Computed values

Ca2CdP2 [Cmc21]
functional: r2SCAN
maximum longitudinal thickness-mode coupling k_t²: 4.3 %
maximum longitudinal piezoelectric strain coefficient d: 15.8 pC/N
maximum longitudinal piezoelectric stress coefficient: 0.66 C m⁻²
maximum longitudinal piezoelectric voltage coefficient: 96.9 mV m/N
hydrostatic charge constant (d_h): 5.5 pC/N
largest shear piezoelectric strain coefficient in any orientation: 21.5 pC/N

BaCa2PN [Cc]
functional: r2SCAN
maximum longitudinal thickness-mode coupling k_t²: 13.0 %
maximum longitudinal piezoelectric strain coefficient d: 25.0 pC/N
maximum longitudinal piezoelectric stress coefficient: 1.44 C m⁻²
maximum longitudinal piezoelectric voltage coefficient: 103.9 mV m/N
hydrostatic charge constant (d_h): 17.8 pC/N
largest shear piezoelectric strain coefficient in any orientation: 37.5 pC/N

CaMg2GaN3 [R3m]
functional: r2SCAN
maximum longitudinal thickness-mode coupling k_t²: 5.0 %
maximum longitudinal piezoelectric strain coefficient d: 6.9 pC/N
maximum longitudinal piezoelectric stress coefficient: 1.08 C m⁻²
maximum longitudinal piezoelectric voltage coefficient: 60.5 mV m/N
hydrostatic charge constant (d_h): 5.5 pC/N
largest shear piezoelectric strain coefficient in any orientation: 12.2 pC/N

Ba3Ti2O7 [Fmm2]
functional: r2SCAN
maximum longitudinal thickness-mode coupling k_t²: 33.1 %
maximum longitudinal piezoelectric strain coefficient d: 62.6 pC/N
maximum longitudinal piezoelectric modulus e_max: 4.78 C m⁻²
maximum longitudinal piezoelectric voltage coefficient: 93.7 mV m/N
hydrostatic charge constant (d_h): 25.7 pC/N
largest shear piezoelectric strain coefficient in any orientation: 134.7 pC/N